OH-terminated α-cristobalite SiO$_2$(101) with 4.9 single Si-OH groups per nm², gain peak (mostly the O-H stretch of weakly hydrogen-bonded OH bonded to Si; the 3rd highest in wavenumber of 3 such) in the infrared difference spectrum (after less before, reacting groups only, field normal to the surface, 20 cm-1 line width) of the step Hf-O-H* + TiCl4 → Hf-O-TiCl3* + HCl (earlier: HfCl4 binds at O-H and loses Cl as HCl, then H2O replaces the grafted group's Cl with OH, releasing HCl (three times)), simulation cell of 1.6 nm² / r2SCAN+rVV10 (remark: such values missed their lab check in r2SCAN+rVV10; the product may have lower forms) / harmonic normal-mode frequency 3614 cm^-1